Simulation summary

Calculations on an isolated sheet of Pt2S2SeTe (No. 156) (2L) with PBE+D3(BJ) yield a cleavage energy of 0.78 J/m². Calculations on an isolated sheet of Ge2P2Te (No. 164) (2L) with PBE+D3(BJ) (remark: doubtful) yield a cleavage energy of 0.62 J/m².